amorphous Si3N4 film surface with NH2 and NH site densities of 4.3 and 4.3 nm⁻², respectively, reaction N-H* + Hf(NMe2)4 → N-Hf(NMe2)3* + HNMe2 (Hf(NMe2)4 = tetrakis(dimethylamido)hafnium) at a full inhibitor layer of CF3COOH (bound by CF3COOH + NH2* → C2O2F3* + NH3; 3.4 per nm²), A = 1.16 nm², P = 10 Pa by transition-state theory on rev-vdW-DF2//r2SCAN+rVV10 (remark: not checked against measurements; its edge-sharing tetrahedra may be unusually reactive; one patch of a glass that a learned potential made; the slab has a lower form; with estimated vibrations) → Arrhenius activation energy of the reaction from the adsorbed state (250 °C) 1.50 eV, log10 of the rate constant of the reaction from the adsorbed state in s⁻¹ (250 °C) -5.2, log10 of the reaction probability per collision (250 °C) -20.6
amorphous SiO2 with 4.1 OH per nm², reaction O-H* + Hf(NMe2)4 → O-Hf(NMe2)3* + HNMe2 (Hf(NMe2)4 = tetrakis(dimethylamido)hafnium) at a full inhibitor layer of dichlorodimethylsilane (bound by SiMe2Cl2 + H* → SiC2H6Cl* + HCl; 2.8 per nm²), 1.45 nm² cell, gas at 10 Pa by transition-state theory on optB88-vdW//r2SCAN+rVV10 (remark: not checked against measurements; from a constrained structure, not a true saddle; one patch of a glass that a learned potential made; the slab has a lower form; with estimated vibrations) → Arrhenius activation energy of the reaction from the adsorbed state (250 °C) 0.14 eV, log10 of the rate constant of the reaction from the adsorbed state in s⁻¹ (250 °C) 8.5, log10 of the reverse rate constant in s⁻¹ (250 °C) 6.5, log10 of the reaction probability per collision (250 °C) -2.8
bare W(110), reaction Hf(MeCp)2Me(OMe) → C14H19HfO* + H* (by C-H scission; Hf(MeCp)2Me(OMe) = methoxo(methyl)bis(methylcyclopentadienyl)hafnium) at a full inhibitor layer of acetic acid (bound by AcOH → C2H3O2* + ½ H2; 7.4 per nm²), 1.48 nm² cell, gas at 10 Pa by transition-state theory on optB88-vdW//r2SCAN+rVV10 (remark: not checked against measurements; from a constrained structure, not a true saddle; its electronic state is in doubt; the inhibitors move aside, over an unknown barrier; with estimated vibrations) → Arrhenius activation energy of the reaction from the adsorbed state (250 °C) 4.76 eV, log10 of the rate constant of the reaction from the adsorbed state in s⁻¹ (250 °C) -35.2
clean Ru(0001), reaction CoCp(CO)2 → C7H4CoO2* + H* (by C-H scission; CoCp(CO)2 = dicarbonyl(cyclopentadienyl)cobalt) at a full inhibitor layer of (dimethylamino)trimethylsilane (bound by SiMe3(NMe2) → SiC5H14N* + ½ H2; 1.9 per nm²), A = 1.57 nm², P = 10 Pa by transition-state theory on r2SCAN+rVV10 (remark: not checked against measurements; from a constrained structure, not a true saddle; the inhibitors move aside, over an unknown barrier; the rate leaves out the wait in a deeper state, so may be far too fast; the top may be a constrained point on the way into the layer; with estimated vibrations) → Arrhenius activation energy of the reaction from the adsorbed state (250 °C) 0.71 eV, log10 of the prefactor of the reaction from the adsorbed state in s⁻¹ (250 °C) 12.0, log10 of the rate constant of the reaction from the adsorbed state in s⁻¹ (250 °C) 5.2, log10 of the reverse rate constant in s⁻¹ (250 °C) -10.1, log10 of the reaction probability per collision (250 °C) -9.0
a-Al2O3 with a surface OH coverage of 7.2 per nm², reaction [C6H6N]* + Mo(CO)6 → [C6H6N]Mo(CO)5* + CO at a full inhibitor layer of aniline (bound by aniline + OH* → C6H6N* + H2O; 4.5 per nm²), A = 1.11 nm², P = 10 Pa by transition-state theory on rev-vdW-DF2//r2SCAN+rVV10 (remark: not checked against measurements; from a constrained structure, not a true saddle; one patch of a glass that a learned potential made; the slab has a lower form; with estimated vibrations) → Arrhenius activation energy of the reaction from the adsorbed state (250 °C) 6.16 eV, log10 of the rate constant of the reaction from the adsorbed state in s⁻¹ (250 °C) -47.1, log10 of the reaction probability per collision (250 °C) -61.9
amorphous HfO2 with 6.7 OH per nm², reaction [C4H9S]* + HfI4 → I* + [C4H9S]HfI3 at a full inhibitor layer of butanethiol (bound by BuSH + OH* → C4H9S* + H2O; 3.3 per nm²), 1.19 nm² cell, gas at 10 Pa by transition-state theory on rev-vdW-DF2//r2SCAN+rVV10 (remark: not checked against measurements; from a constrained structure, not a true saddle; one patch of a glass that a learned potential made; with estimated vibrations) → Arrhenius activation energy of the reaction from the adsorbed state (250 °C) 0.64 eV, log10 of the rate constant of the reaction from the adsorbed state in s⁻¹ (250 °C) 7.0, log10 of the reaction probability per collision (250 °C) -2.6
clean TiN (100) facet, reaction Ru(C6H6)(chd) → Ru(chd)* + C6H6* (and then C6H6 leaves to the gas; Ru(C6H6)(chd) = (benzene)(1,3-cyclohexadiene)ruthenium), A = 1.16 nm², P = 10 Pa by transition-state theory on optB88-vdW//r2SCAN+rVV10 (remark: r2SCAN+rVV10 missed its lab check on sticking probabilities; a higher saddle may lie on the way; the adsorbed molecule has a nearly broken bond) → Arrhenius activation energy of the reaction from the adsorbed state (250 °C) 0.19 eV, log10 of the rate constant of the reaction from the adsorbed state in s⁻¹ (250 °C) 11.8
clean Cu(111), reaction CoCp2 → C10H9Co* + H* (by C-H scission; CoCp2 = bis(cyclopentadienyl)cobalt) at a full inhibitor layer of acetylacetone (enol) (bound by Hacac → C5H7O2* + ½ H2; 2.7 per nm²), A = 1.48 nm², P = 10 Pa by transition-state theory on optB88-vdW//r2SCAN+rVV10 (remark: not checked against measurements; the inhibitors move aside, over an unknown barrier; with estimated vibrations) → Arrhenius activation energy of the reaction from the adsorbed state (250 °C) 1.68 eV, log10 of the rate constant of the reaction from the adsorbed state in s⁻¹ (250 °C) -5.0, log10 of the reverse rate constant in s⁻¹ (250 °C) 3.9, log10 of the reaction probability per collision (250 °C) -13.8